Formula; Symmetry; System; experimental value; Theory; Remark; Result
(110)-oriented thortveitite-type Ge2In2O7 surface; C2/m, No. 12; 16.0 Å film; bulk Ge2In2O7 (C2/m): band gap 4.43 eV; HSE06@PBE; -; calculated band gap 3.18 eV
monoclinic LiNa2O6Rh3; C2/m, No. 12; neutral interstitial Li, 36-atom cell, from the pure elements; -; DFT (r2SCAN); -; defect formation energy 1.05 eV
(100)-oriented tetragonal GeO4Zr surface; I-4m2, No. 119; 7.6 Å film; -; DFT-PBE; doubtful: it includes the strain energy of another functional's geometry; surface energy 0.74 J/m2
monoclinic Ge5N8Sn; Pm, No. 6; -; -; RPBE; doubtful: it includes the strain energy of another functional's geometry; energy of formation 0.27 eV/atom
anatase (O2Ti); -; (110) surface plane, 9.3 Å film; O2Ti (anatase, I41/amd): ionisation energy 7.3 eV (valence band maximum relative to vacuum); r2SCAN+rVV10; -; ionization energy 6.99 eV
Ru2GeSi; P4/mmm; -; -; DFT-PBEsol; -; "elastic constant C33 465.1 GPa; elastic constant C44 74.39 GPa; Poisson's ratio (Hill average) 0.324; longitudinal speed of sound in a polycrystal 6.345 km/s; transverse speed of sound in a polycrystal 3.240 km/s; elastic Debye temperature 460.6 K"
tetragonal Al2InN4Sc; I-4, No. 82; Ge substitutional on In, 1 in 4; -; DFT (r2SCAN); -; substitution energy 1.72 eV
(100)-oriented tetragonal AgBrCl3Li3 surface; I4mm, No. 107; 10.3 Å film; -; HSE03; -; ionization energy 6.74 eV